Calculated properties

Formula & Symmetry & System & Method & Remark & Result \\
\hline
Nb$_4$N$_3$ (niobium nitride) & I4/mmm, tetragonal & vacancy-mediated migration of Ni, substitutional on the Nb site, paired with V_Nb & PBEsol on r2SCAN geometries & not checked against measurements; a lower path may be missing; activation energies built on it missed their lab check & E$_m$ in the (001) plane 3.31 eV; upper bound on the barrier to 3D long-range migration, E$_m$ 3.33 eV; maximum saddle-point energy of the dopant-moving jumps, with the lowest dopant–vacancy pair as zero 0.51 eV \\
Al(C2H5)2(acac) adsorbed on Al/Cu-terminated η2-CuAl(001) (axes b < c < a) & - & acac: acetylacetonate & optB88-vdW//rev-vdW-DF2 & the same calculation in rev-vdW-DF2 missed its lab check on binding energies & Gibbs free energy change on adsorption (harmonic) at 200 °C and 10 Pa -0.90 eV; Gibbs free energy change on adsorption (harmonic) at 300 °C and 10 Pa -0.56 eV; Gibbs free energy change on adsorption (harmonic) at 400 °C and 10 Pa -0.22 eV \\
copper & Fm-3m, cubic & decohesion at a (111) layer of tin atoms substituting for copper, Sn coverage of the plane 18.09 atoms nm⁻² or 1 per primitive 1×1 cell, no net cell charge, cleavage through a 2.06 Å interlayer gap & r2SCAN & this method missed its lab check & segregation energy per Sn atom from the bulk to the relaxed fracture surface (negative for an embrittler) -0.65 eV; relative change in relaxed work of separation with respect to the pure crystal -60.0 % \\
hydroxylated α-Al2O3(0001), with 15.3 bridging OH per nm² & - & V atom (in C6H14O3V; bonded to 3 O, and to O of the surface) of the adsorbed product of the step O-H* + VO(OiPr)3 → O-VO(OiPr)2* + iPrOH, coverage 0.73 per nm² & r2SCAN on r2SCAN+rVV10 geometries & the product may have lower forms & net Bader charge of the vanadium atom in the ground state 2.20 e \\
monoclinic ZrO2 & P21/c & Ga on Zr's site, charge +1, spin 1, about C1 symmetry & HSE06 & a lower, rearranged state exists & total gallium spin population -0.01 electrons; total oxygen spin population 2.07 electrons; total zirconium spin population -0.06 electrons \\
Li solute atom at the [1-10]-axis Σ3 symmetric tilt CSL boundary on the (111) plane of bcc Mo & - & Γ = 1/0.69 atoms/nm² & r2SCAN & this method missed its lab check & lowest segregation energy, referenced to a substitutional site in bulk Mo (negative values favour segregation) -0.58 eV \\
niobium(III) nitride & P-6m2, hexagonal & vacancy-mediated migration of Fe, substitutional on the N site, paired with V_N & RPBE on r2SCAN geometries & the same calculation in r2SCAN missed its lab check & activation energy for diffusion with a frozen-in vacancy concentration 1.16 eV \\
iridium & Fm-3m, cubic & randomly distributed substitutional Br on Ir sites, defect-to-lattice-site ratio 2.9:100 & PBEsol & - & shortest Br–Br distance 2.87 Å; d$_{min}$(Br–Ir) 2.39 Å; shortest Ir–Ir distance 2.60 Å \\
zinc-blende SiGe & F-43m & Cr on Si's site, an ordered alloy, charge 0, spin 1, about Td symmetry, nucleus: Si with 4 Ge at 2.40 Å, 7.86 Å from the atom with the most spin, mean of 12 alike & HSE06 & may be spin-contaminated & Voronoi spin population of the atom -0.011 electrons; atomic s spin population ρ$_s$ (PAW sphere) -0.001 electrons; p contribution to the site's PAW-sphere spin magnetisation -0.004 electrons \\
β-Si$_3$N$_4$(0001) with 6.0 surface NH$_2$ and 6.0 surface NH species per square nanometre & - & reaction N-SiH(NMe2)2* + NH2 → N-SiH(NH2)(NMe2)* + NMe2 (ligand's substitution by a radical; following N-H* + SiH(NMe2)3 → N-SiH(NMe2)2* + HNMe2; the grafted Si is bonded to one NH of the surface), in-plane supercell area 1.50 nm² & transition-state theory on HSE06-D3(BJ)//r2SCAN+rVV10 with a CCSD(T) cluster correction & not checked against measurements; a barrierless path may exist & log10 of the number of barrier crossings per second per free site from the gas at 1 Torr, 100 °C -1.9; log10 of the number of barrier crossings per second per free site from the gas at 1 Torr, 200 °C -1.1; log10 of the number of barrier crossings per second per free site from the gas at 1 Torr, 300 °C -0.5; log10 of the number of barrier crossings per second per free site from the gas at 1 Torr, 400 °C -0.1 \\
cobalt metal & Fm-3m, cubic & interstitial P (P$_{\mathrm{i}}$), FM state, most stable position, P 6-fold coordinated to Co & RPBE & rough, from a coarse k-mesh & relaxation volume ΔV$_{rel}$ 16.0 Å3 \\
Ta(CH$_3$O)$_4$(ads) → Ta(CH$_3$O)$_3$(ads) + CH$_3$O(ads) on Al$_3$Ta(110) (Al termination, O precoverage 10.8 nm⁻²) & - & slab cell with a surface area of 1.4 nm² & rev-vdW-DF2 & this method missed its lab check on clean surfaces' barriers; the surface itself rearranges; the layer rearranges into a lower form than its reference; the layer has a lower arrangement that the search missed; the barrier may be too high, as the path starts above the reactants' lowest state; the saddle has no imaginary mode on a rigid slab; counts from the reactant's rearranged layer; the barrier may be too low, as DFT didn't follow the whole path & transition-state energy relative to the adsorbed reactant 1.28 eV \\